CoGaGe (space group Pnma), -2.25% biaxial strain in the (001) plane by GGA-PBEsol → volume 14.1 Å³ per atom
SnGeO4 (space group Cmmm) by sX-LDA → calculated band gap 2.82 eV
C₄Cl₆ (space group C2/m) by DFT-LDA (remark: doubtful) → mean electron mass 1.92 electron masses
MgHg₂ZnTe₄ (space group P4̄m2), -0.5% strain applied along the [001] axis by WC → calculated band gap 0.46 eV
UAs₂ (uranium diarsenide) (space group Pnma), (100) in-plane biaxial strain of +1.2% by GGA-PBEsol → longest distance from As to its first shell of neighbours 3.065 Å, strain normal to the (100) plane -1.564 %
Hg₂GeSiP₄ (space group I4̄) by PET-OMAD-S+D3(BJ) (machine-learned potential) → bulk modulus 86 GPa
C₂H₄Sb₄ (space group Cc), at a pressure of 4.5 GPa by DFT-LDA → volume 14.7 Å³ per atom
La₆SbPO₆ (space group Cm) by MACE-MPA-0 (machine-learned potential) → volume 21.5 Å³ per atom
ScTaNb (space group P3m1) by MACE-MPA-0 (machine-learned potential) → shear modulus (Hill average) 42.93 GPa, Young's modulus (Hill average) 114.8 GPa, elastic constant C11 181.0 GPa, elastic constant C12 104.2 GPa, elastic constant C13 71.91 GPa, elastic constant C33 200.7 GPa
BaSrGeS₄ (space group P2₁/m), -2.4% [100] uniaxial strain, lateral dimensions fixed by HLE16 → calculated smallest direct gap 3.200 eV
FeV₂S₄ (space group C2/m) by r²SCAN → net moment 0.60 μB per atom
Sc₅Co₄Si (space group P4/mmm) by GGA-PBEsol (remark: doubtful) → spin polarisation near the Fermi level 36.08 %